Simulation summary

revTPSS predicts that ordered Cd0.25Hg0.75Te [No. 215] has a formation energy referenced to the F-43m phases of HgTe and CdTe of 3.532 meV atom⁻¹.

PBE+D3 gives ordered Cd0.75Hg0.25Te [No. 215] a formation energy referenced to the F-43m phases of HgTe and CdTe of 2.817 meV atom⁻¹.